First-principles data

At the r2SCAN level, an unsupported Ø 0.46 nm nanowire with [110] axial orientation, made of Al2 Sc1 (Fd-3m, No. 227) (wire stoichiometry Al3Sc2, 5 atoms in the 1D unit cell) (remark: magnetic here, unlike the bulk, perhaps spuriously) shows an average bond length change upon relaxation from the ideal cut of -5.1 % and a maximum transverse internuclear separation d_max in the wire of 2.7 Å.
At the TASK level, O_i near the SiO2/Si3N4 interface (host a-Si3N4, depth from interface 2: 1.5 Å, bonded neighbors: 3 Si at q = +2, 2 Si at q = -2) (remark: one site in one model; a metastable level in HSE06; the defect moves or rebonds away from this site; its depth differs with its charge; the same calculation in HSE06 missed its lab check) shows an E(0/-1) − E_V, with E_V of amorphous Si3N4 of 1.18 eV and an E(-1/-2) − E_V, with E_V of amorphous Si3N4 of 1.25 eV.
At the PW6B95-D3(BJ)//ωB97X-D3(BJ) level, the reactant complex of the gas-phase abstraction Ru(cymene)(chd) + OH → Ru(cyclo[C(CH(CH2)(CH3))CHCHC(CH3)CHCH])(chd) + H2O (doublet; chd: 1,3-cyclohexadiene, cymene: p-cymene) (remark: not checked against measurements) shows a H(298 K) − ΣH(free reactants, 298 K) of -124.9 kJ mol⁻¹.
According to HSE06 ΔSCF on r2SCAN+rVV10 geometries, a surface O atom (bonded to H and 2 Zn; accepting an H bond from O; 0.2 Å above the adsorbate-free surface's top heavy atom; one of 2 alike) beside intact adsorbed SiMe2(NMe2)2 on hydroxylated wurtzite ZnO(0001) surface with 5.6 OH per nm² in bridge sites (coverage = 0.92/nm2) (remark: its lab check passed, but had no case like this; the slab has an unscreened polarization field; the slab's own field lowers the top's lines by roughly 0.2 eV against the substrate's; a bond of the surface opens) has an O 1s BE (vs. E_vac of the adsorbate-free surface, one-point calibration to experiment) of 534.25 eV and an O 1s relative binding energy (substrate line set to zero) of 1.13 eV.
At the r2SCAN level, RhAl (CsCl prototype), Σ5 (310)[001] symmetric tilt GB, Mg on Al site (1 solute atom per 0.84 nm²) (remark: not checked against measurements) shows a minimum segregation energy over all sites, relative to a substitutional site in bulk RhAl (negative if bound) of -0.07 eV.
According to PBEsol on HSE06 geometries, the (Hf_Al–Mg_Al) defect complex in alpha-Al2O3 (R-3c, No. 167) (charge +1, spin 1/2, about C1 symmetry, nucleus: Hf with 6 O at 1.97 to 2.14 Å, part of the defect, 4.34 Å from the atom with the most spin) has a ∫(ρ↑ − ρ↓) dV over the atom's Voronoi cell of 0.000 electrons.
At the r2SCAN+rVV10 level, a parallel-stacked MgBr2 (top)/SnSe2 (bottom) bilayer in the AbC BcA configuration (stacking sequence read from the bottom up, capital letters denote anions, lattice-matched by strain) (remark: not checked against measurements) shows a vacuum-aligned VBM (top-side vacuum, at fractional distance 0.25 from Γ to M) of -6.245 eV, a contribution of layer 1 from the bottom to the valence band maximum of 100 %, a contribution of layer 2 from the bottom to the valence band maximum of 0.00 %, an E_CBM at M w.r.t. the vacuum above the top surface of -5.157 eV, a wavefunction weight on layer 1 from the bottom at the conduction band edge E_c of 99 % and a wavefunction weight on layer 2 from the bottom at the conduction band edge E_c of 1 %.
At the transition-state theory with Eckart tunneling on ωB97M-V//ωB97X-D3(BJ) level, the reaction of GeCl4 with H2O2 to form GeCl3OOH and HCl in the gas phase (remark: this method missed its lab check on rates) shows a log10 P_rxn (per collision, T = 100 °C, high-pressure limit) of -17.7, a log10 P_rxn (per collision, T = 200 °C, high-pressure limit) of -14.9, a log10 P_rxn (per collision, T = 300 °C, high-pressure limit) of -13.0 and a log10 P_rxn (per collision, T = 400 °C, high-pressure limit) of -11.7.
According to rev-vdW-DF2, the band of the antisymmetric C-H stretch of CH3 bonded to Si (4 modes per cell) at the reacting site after the step O-H* + SiMe3(OEt) → O-SiMe2(OEt)* + CH4 on (101)-oriented alpha-cristobalite SiO2 with 4.9 Q3 Si-OH surface sites per nm² (lateral cell size 1.6 nm²) (remark: not checked against measurements; the product may have lower forms) has an IR intensity per cell with the field normal to the surface of 5.9 km/mol.
At the r2SCAN+rVV10 level, w-AlN with Ca at 6.25% of the metal sites and charge-balancing vacancies at 2.08% of the N sites (cell relaxed to zero stress, single Al45Ca3N47 SQS, all units switched together via the layered hexagonal phase) (remark: this method missed its lab check; real films switch at far lower fields) shows an intrinsic coercive field for forward switching, from the steepest slope of the energy path of 28.1 MV/cm and a theoretical intrinsic coercivity from the steepest slope of the polarization-reversal path, backward of 29.0 MV/cm.
At the RPBE//rev-vdW-DF2 level, the reaction Ir(MeCp)(cod)* → Ir(cyclo[C(CH2)CHCHCHCH])(cod)* + H* on Ir(211) precovered with 7.7 CO per nm² (1.82 nm² cell, cod: 1,5-cyclooctadiene) (remark: the reactant is unbound in this method, so this means little) shows an activation energy (E_a) relative to the adsorbed reactant state of 0.56 eV.
According to HISS, N on O's site with added H near the interface of amorphous Al2O3 on amorphous InGaZn4O7 (2.2 Å into the amorphous InGaZn4O7 from interface 1) (remark: one site in one model; a metastable level in HSE06; the passivant doesn't stay bonded at the defect; its depth differs with its charge; the same calculation in HSE06 missed its lab check) has an E(+1/0) − E_V, with E_V of amorphous InGaZn4O7 of 1.80 eV.
According to transition-state theory on rev-vdW-DF2//r2SCAN+rVV10, the etch step (*Ge)3GeBr + H2O(g) → (*Ge)2GeBr(OH) + *GeH (H2O breaking the Ge-Ge back bond) on Ge(111), with one Br on each top Ge atom (1.25 nm² cell) (remark: r2SCAN+rVV10 missed its lab check on barriers) has a common logarithm of the reaction frequency per free site in s⁻¹ at 25 °C, gas supplied at 1 Torr of -37.5, a common logarithm of the reaction frequency per free site in s⁻¹ at 250 °C, gas supplied at 1 Torr of -20.5, a common logarithm of the reaction frequency per free site in s⁻¹ at 600 °C, gas supplied at 1 Torr of -11.3 and a log10 of the first-order rate constant in s⁻¹ for reaction of the adsorbed reactant at 25 °C of -30.6.
According to r2SCAN, a Ga atom (bonded to 4 O at 1.81 to 1.94 Å) in amorphous In-Ga-Zn-O (In:Ga:Zn = 1:3:6) (non-defective cell, melt-quench realization 6) (remark: such values missed their lab check; a learned potential made the glass) has a ⁷¹Ga NMR quadrupolar coupling parameter C_Q of 18.6 MHz and a η (EFG) of 0.50.
At the rev-vdW-DF2 level, the reaction ScCp3* → Sc(cyclo[CCHCHCHCH])Cp2* + H* on Al/Sc-terminated Al3Sc(111) precovered with 2.5 CH3CH(CH2)CH3 per nm² (simulation cell of 2.03 nm² in the surface plane) (remark: this method missed its lab check on clean surfaces' barriers) shows an activation energy (E_a) relative to the adsorbed reactant state of 0.49 eV and a coverage-induced shift of the transition-state energy from its clean-surface value, both relative to the gas phase of -0.60 eV.
At the r2SCAN ΔSCF on HSE06 geometries level, an Al atom (bonded to 4 O at 1.72 to 1.93 Å; 2.7 Å from the defect's centre; 5.1 Å into the amorphous Al2O3 from the other interface) at an O vacancy (charge +2; 4.2 Å into the amorphous Al2O3 from the interface) in a stack of amorphous HfO2 film on amorphous Al2O3 (remark: atoms' shifts narrowly missed their lab check; one small model of the interface; includes a wider rearrangement of the stack; the frozen core made Al's shifts 12% off in test molecules) shows a defect-induced shift in the Al 2p binding energy of the same atom of 0.99 eV.
According to HSE06 on r2SCAN+rVV10 geometries, 5-layer MoSe2 in the AbA CaC AbA BcB CaC stacking sequence (site order: bottom to top, uppercase = anion) (remark: not checked against measurements) has a theoretical electronic band gap of 1.49 eV.
At the r2SCAN ΔSCF level, an O atom (neighbours Ga at 1.84 Å (which has 4 O), Ga at 1.86 Å (4 O), Zn at 1.95 Å (4 O)) in amorphous ternary oxide containing gallium and zinc in a mole ratio of 1 to 1 (non-defective cell, melt-quench realization 6) (remark: not checked against measurements; a learned potential made the glass) shows a ΔBE(O 1s) relative to the O mean in the defect-free film of 0.41 eV.
At the r2SCAN level, N diffusion along the symmetrical [1-10] tilt boundary (Σ = 3, (111) boundary plane) in face-centred cubic Cu (remark: this method missed its lab check) shows a segregation energy, E_seg, with respect to the most stable bulk site in Cu (negative for attraction) of -0.09 eV.
At the transition-state theory with Eckart tunneling on PBE0-D3(BJ)//ωB97X-D3(BJ) (ωB97X-V for some structures) level, the vapor-phase ligand metathesis of MoF6 with In(CH3)3 giving Mo(CH3)F5 and In(CH3)2F (remark: not checked against measurements; the pair may be trapped as a complex) shows a log10 k at 100 °C (high-pressure limit, k in cm³ molecule⁻¹ s⁻¹) of -20.4, a log10 k at 200 °C (high-pressure limit, k in cm³ molecule⁻¹ s⁻¹) of -19.3, a log10 k at 300 °C (high-pressure limit, k in cm³ molecule⁻¹ s⁻¹) of -18.6 and a log10 k at 400 °C (high-pressure limit, k in cm³ molecule⁻¹ s⁻¹) of -18.1.
According to r2SCAN+rVV10, the reaction Co(hfac)* → Co(hfac)(g) at the added Co atom (originally bonded to 3 Co) on Co(0001) with an adatom (1.31 nm² cell) (remark: not checked against measurements; a state may be metastable) has a desorption energy (E_des) of the etch product of 4.05 eV.
At the r2SCAN molecular dynamics level, the recoil ejection of HfF5 from the surface of rearranged form of amorphous HfO2 with F, then modified (added HF: 1.7 per nm²) (10.25 eV recoil along the outward surface normal applied to HfF5 as a unit, bridging ligands included, 1 Hf-O and 4 F-Hf surface bonds, Hf 1.84 Å beneath the topmost atom, 1.19 nm² supercell, T = 0 K, single MD trajectory, fragment taken as the kicked atoms with any ligands carried along, less any that detached) (remark: may be off, as the trajectory didn't conserve energy well; a learned potential made the glass) shows a height gained by the departing fragment at t = 221.8 fs of 3.51 Å, a height gained by the departing fragment at t = 283.3 fs of 4.00 Å and a height gained by the departing fragment at t = 355.3 fs of 4.50 Å.
At the LAK with a full core hole on r2SCAN geometries level, an O atom (neighbours Ga at 1.83 Å (which has 4 O), In at 2.08 Å (5 O), In at 2.20 Å (6 O)) in amorphous ternary oxide containing indium and gallium in a mole ratio of 1 to 2 (defect-free, melt-quenched sample 3, broadened by 1 eV, energy scale aligned to the experimental peak of ZnO) (remark: not checked against measurements; a learned potential made the glass) shows an oxygen K-edge photoabsorption cross section at peak 1 of 2 of 0.85 Mb and a X-ray absorption cross-section σ at the 2nd of 2 O K-edge peaks of 1.13 Mb.
At the r2SCAN molecular dynamics level, the recoil ejection of H from the surface of β-Si3N4(0001) surface with NH2 and NH densities of 6.0 and 6.0 nm⁻², then with 1.3 nm⁻² of HF added (kick along the outward normal to the H atom and not to its ligands, which has 1 H-F bond to the surface or its ligands and lies 1.54 Å below the highest atom, 1.50 nm² cell at 0 K) (remark: not checked against measurements; it passes close to another atom; a weaker kick sends it skimming sideways, and might free it in the end; from the kinematics of one elastic head-on hit from behind, so not a sputtering threshold) shows a minimum He projectile energy E_min for the threshold recoil of 10.6 eV, a minimum Ne projectile energy E_min for the threshold recoil of 37.8 eV, a minimum Ar projectile energy E_min for the threshold recoil of 71.3 eV, a minimum Kr projectile energy E_min for the threshold recoil of 146 eV, a minimum Xe projectile energy E_min for the threshold recoil of 226 eV and an electron energy at which the maximum energy transfer T_max equals the threshold recoil energy of 3.14 keV.
According to RPBE//rev-vdW-DF2, CH3C(O)2CHC(CH3)O on the (100) surface of rhodium (remark: the same calculation in rev-vdW-DF2 missed its lab check) has an energy of formation from CH4(g), H2O(g) and H2(g) of 7.52 eV.
At the LAK on r2SCAN+rVV10 geometries level, 2H-phase MoS2 (P63/mmc) with 1.56% N-for-S substitution (dopant concentration 5.8×10²⁰ cm⁻³) (bulk layered host at its undoped r2SCAN+rVV10 lattice constants, regularly spaced neutral dopants, without spin-orbit effects) (remark: not checked against measurements; the mass is rough, as the band is strongly mixed) shows a carrier group velocity at the Fermi surface divided by that of the pristine host band, corrected for the array's zone folding of 0.83.
According to LAK on r2SCAN geometries, an In atom (bonded to 5 O; to 6 O without the defect; 2.38 Å from the defect) at an O vacancy (charge 0; the missing O was bonded to 4 In; nearest metals In at 1.9 Å, In at 2.0 Å, In at 2.4 Å, In at 2.5 Å and In at 3.6 Å) in amorphous In2O3 (a-In2O3) (remark: such values missed their lab check, which had only other elements; a learned potential made the glass; it may ionize in a larger cell) has a ¹¹⁵In C_Q of 134 MHz.
At the optB86b-vdW on r2SCAN geometries level, V on Ti's site in TiAl3 (I4/mmm) (remark: not checked against measurements) shows a heat of solution of vanadium (references: bulk V and bulk Ti) of 0.53 eV.
At the HSE06 level, Se on S's site beside a vacancy of S across the layer in free-standing monolayer 2H-MoS2 (remark: such values missed their lab check) shows a (0/+) donor level above the valence band of -0.13 eV, a (0/+) donor level below the conduction band of 2.35 eV, a (+1/0) charge transition level relative to the vacuum level of -6.50 eV, a (−/0) acceptor level above the valence band of 1.74 eV, a (−/0) acceptor level below the conduction band of 0.48 eV and a (0/-1) charge transition level relative to the vacuum level of -4.64 eV.
At the ωB97M-V/SMD//B3LYP-D4 with no outer waters level, the aqueous [Sb(H2PO4)2(OH)(H2O)] complex (seesaw, singlet, ligand bound by 2 phosphoryl O, protonated at phosphoryl O ×4; ligand, in any protonation state: phosphate) shows an IAO partial charge of Sb of 1.72 e, an avg. IAO charge on a bound H2PO4 ligand of -0.70 e, an OH2 ligand group charge from intrinsic atomic orbital analysis of 0.13 e, an IAO partial charge of the OH ligand of -0.44 e and a max q_IAO(H) of 0.443 e.
According to HSE06, In_Hf defect near the interface between amorphous HfO2 and the amorphous InGa3Zn2O8 beneath it (1.8 Å from interface 1 in a-HfO2, coordinated by 6 O) (remark: one site in one model; a metastable level; involves a charge at which the stack's own anions bond to each other; this method missed its lab check) has an E(+1/0) − E_V, with E_V of amorphous InGa3Zn2O8 of 2.12 eV, a separation between the amorphous InGa3Zn2O8 conduction-band edge and the +1/0 trap level, E_C − E_t of 0.74 eV, an E(+1/0) − E_V, with E_V of amorphous HfO2 of 1.58 eV and a separation between the amorphous HfO2 conduction-band edge and the +1/0 trap level, E_C − E_t of 3.98 eV.
According to PBEsol, interstitial Sn in cubic Y2O3 (Ia-3) (in the lowest form on its migration path) (remark: not checked against measurements) has a lowest principal elastic dipole moment at charge +4 and E_F = E_v (positive sign: defect expands the lattice) of 13.5 eV, a second-largest principal value of the elastic dipole tensor P_ij at q = +4 with the Fermi level at the valence band edge (positive sign for expansion) of 13.5 eV and a highest principal component of the elastic dipole tensor, P_max (charge state +4, Fermi level at the valence band maximum, positive for expansion of the host) of 15.6 eV.